Calculated properties

tetragonal Ba5Au2O8 (barium gold oxide) (I4/mmm) / r2SCAN / highest phonon frequency 579 cm-1 / highest longitudinal phonon frequency at gamma 571 cm-1 / mean phonon frequency 241 cm-1 / Debye temperature of the mean phonon frequency 462 K / widest phonon gap 26 cm-1 / zero point energy 44.8 meV/atom
cubic MgTe (magnesium telluride) (F-43m) / r2SCAN+rVV10 / isochoric specific heat at 298 K 0.308 J/(g K)
Sc4Se5S (C2/m) / HSE06+SOC / undoped Seebeck coefficient (best conducting, 300 K) -320 μV/K / undoped Seebeck coefficient (best conducting, 600 K) -197 μV/K / undoped Seebeck coefficient (best conducting, 900 K) -144 μV/K / undoped Seebeck coefficient (second, 300 K) -378 μV/K / undoped Seebeck coefficient (second, 600 K) -241 μV/K / undoped Seebeck coefficient (second, 900 K) -204 μV/K
cubic ordered GaSb0.125As0.875 (F-43m) / HSE06+SOC / undoped Seebeck coefficient (600 K) -472 μV/K / undoped Seebeck coefficient (900 K) -306 μV/K
NaSr2IO6 (P21/c), electrons / r2SCAN+SOC / highest power factor over relaxation time (300 K) 3.2 ×10¹⁰ W/(m K² s) / highest power factor over relaxation time (600 K) 8.5 ×10¹⁰ W/(m K² s) / highest power factor over relaxation time (900 K) 15 ×10¹⁰ W/(m K² s)
rhombohedral Sb2Se3 (R-3m) / r2SCAN+rVV10 / mean phonon frequency (Sb) 92 cm-1 / mean phonon frequency (Se) 114 cm-1
orthorhombic Cu3PSe4 (Pmn21), holes / r2SCAN+SOC (remark: The undoped crystal's own electrons and holes change the coefficient by 10 μV/K or more up to 10¹⁹ per cm³ at 600 K and up to 10²⁰ at 900 K, and the second set's often at heavier doping and lower temperature too. Those values, of which some even have their sign reversed, hang on the gap, and on giving electrons and holes the same relaxation time. r2SCAN usually makes a gap too narrow. HSE06 gives these bands a gap of 1.02 eV) / Seebeck coefficient at 900 K (doping 1e+18 per cm³) -92 μV/K / Seebeck coefficient at 900 K (doping 1e+19 per cm³) 45 μV/K / Seebeck coefficient at 900 K (doping 1e+20 per cm³) 276 μV/K / Seebeck coefficient at 900 K (doping 1e+21 per cm³) 142 μV/K
tetragonal MgGaAlO4 (magnesium gallium aluminum oxide) (P4122) / r2SCAN / mean longitudinal polar phonon 92 meV